First-principles data

HSEsol predicts that the (001) surface of FeAl3 (P42/mnm) (15.7 Å film) has a calculated smallest direct gap of 0.596 eV. r²SCAN+D3(BJ)-ATM gives a neutral vacancy on the Ga sublattice (VGa) (site 1 of 2) in Al₂Ga₂In₃P₇ (#160) (42-atom cell, chemical potentials of the pure elements) (remark: doubtful: it includes the strain energy of another functional's geometry) a formation energy of 3.86 eV.